RuPtCuAl (space group F-43m)
functional: r2SCAN
mean atomic volume: 13.3 Å3/atom